Simulation summary

Compound  System  Method  Remark  ⁷¹Ga quadrupole coupling constant (C_Q) [MHz]  Quadrupolar asymmetry
amorphous In-Ga-Zn-O (In:Ga:Zn = 3:2:1)  Ga atom (bonded to 4 O; 2.64 Å from the defect) at an O vacancy holding two H (charge +2; as one H on metal and a hydroxyl; the missing O was bonded to 2 In and 2 Ga; nearest metals Ga at 1.7 Å, In at 2.3 Å, In at 2.4 Å, Ga at 2.6 Å and In at 3.5 Å)  r2SCAN meta-GGA  such values missed their lab check; a learned potential made the glass  -38.3  0.58